{"formula": "HfTiAl", "sg": "P6_3/mmc, no. 194", "xc": "r2SCAN", "crystallographic density Dx [g cm⁻³]": 7.701, "average nearest-neighbor distance [Å]": 2.761, "cell length a [Å]": 4.715, "lattice parameter c [Å]": 5.674, "mean distance between the titanium site and the 14 closest atoms [Å]": 3.036}
{"formula": "La4Y2Ge3Se3", "sg": "C2/m, no. 12", "xc": "vdW-DF3-opt1", "electronic density of states near the Fermi level (within about 0.4 eV) [states/eV per atom]": 0.395}
{"formula": "HfRh5", "sg": "Cmmm, no. 65", "case": "on the lattice of TiRh5", "xc": "LDA", "electronic density of states near the Fermi level (within about 0.2 eV) [states/eV per atom]": 1.079}
{"formula": "Ti2NbSnS8", "sg": "P2/m, no. 10", "xc": "TPSS", "remark": "doubtful: it includes the strain energy of another functional's geometry", "E_form [eV/atom]": -1.0}
{"formula": "stannic fluoride", "sg": "C2/c, no. 15", "xc": "HSE06+D3", "lowest zone-centre optic mode frequency (negative when imaginary) [cm⁻¹]": 122.2}
{"formula": "MgZnSe2", "sg": "P-6m2, no. 187", "xc": "PET-MAD-S 1.6 (machine-learned potential)", "shear modulus (VRH average) [GPa]": 20.32, "E_Hill [GPa]": 54.35, "stiffness matrix element C11 [GPa]": 89.21, "stiffness matrix element C12 [GPa]": 62.44, "stiffness matrix element C13 [GPa]": 35.61, "stiffness matrix element C33 [GPa]": 70.34}
{"formula": "ScInAl2N4", "sg": "P3m1, no. 156", "case": "-2% uniaxial strain along [0001]", "xc": "PBE0", "calculated lowest direct bandgap [eV]": 3.703}
{"formula": "Cs2InBiI6", "sg": "Fm-3m, no. 225", "case": "-1.5% biaxial strain in the (111) plane", "xc": "LDA", "volume [A^3/atom]": 45}